When the band of the bend of SiH bonded to three Si (2 modes per cell) at the reacting site after the step SiH3CH3(g) → SiH2CH3* + H* (at the two atoms of one dimer (bare Si and bare Si)) on clean, 2×1-reconstructed (001) face of silicon (2.4 nm² supercell) is calculated with rev-vdW-DF2 (remark: the product may have lower forms), the intensity-weighted average harmonic wavenumber is 593 cm^-1.
When the band of the symmetric C-H stretch of CH3 bonded to N (2 modes per cell) at the reacting site after the step O-H* + Mo(NtBu)2(NMe2)2 → O-Mo(NtBu)2(NMe2)* + HNMe2 on α-cristobalite SiO$_2$(101) with a single-silanol density of 4.9 nm⁻² (1.6 nm² supercell) is calculated with rev-vdW-DF2 (remark: such values missed their lab check in r2SCAN+rVV10; the product may have lower forms), the intensity-weighted average harmonic wavenumber is 2882 cm^-1.